DFT results

Formula & Theory & Charge on Ga in the first product from Hirshfeld population analysis [e] & new C–H bond length in the second product [angstrom] & Mayer bond order between the newly bonded C and H atoms in the second product & Hirshfeld charge at the C center of the second product [e] \\
\hline
gas-phase abstraction from Ga(C₂H₅)₃ by CH₃ to form Ga(CH₃CH)(C₂H₅)₂ and CH₄ & ωB97X-D3(BJ) & 0.46 & 1.10 & 1.00 & -0.17 \\